First-principles data

the Ag-Pd-Au-Sn compound AgPdAu2Sn16 (space group P2, no. 3) was studied in MS2, where its D(E) averaged from about 0.4 eV below to about 0.4 eV above EF equals 0.415 states/eV per atom. the ruthenium palladium arsenide RuPdAs (space group F-43m, no. 216) was studied in MS0, where its D(E) averaged from about 0.4 eV below to about 0.4 eV above EF equals 0.452 states/eV per atom.